First-principles data

Within HSE06 ΔSCF on r2SCAN geometries, the metal atom (of those within 4 Å) whose 1s level changes most at an O vacancy (charge +2) in am-InGaZnO₄ (remark: not checked against measurements; a learned potential made the glass; without the cell's charged background, about 0.2 eV higher per unit of positive charge; some sites include a lasting rearrangement of the glass) is found to have a core-level Ga 2p binding-energy shift (relative to its element's mean in the defect-free film, mean over 11 sites where that is Ga) of 0.54 eV, a core-level Ga 2p binding-energy shift (relative to its element's mean in the defect-free film, lowest of 11 sites where that is Ga) of -0.11 eV, a core-level Ga 2p binding-energy shift (relative to its element's mean in the defect-free film, highest of 11 sites where that is Ga) of 0.98 eV, a core-level In 3d binding-energy shift (relative to its element's mean in the defect-free film, mean over 21 sites where that is In) of 0.46 eV, a core-level In 3d binding-energy shift (relative to its element's mean in the defect-free film, lowest of 21 sites where that is In) of -0.15 eV and a core-level In 3d binding-energy shift (relative to its element's mean in the defect-free film, highest of 21 sites where that is In) of 0.90 eV.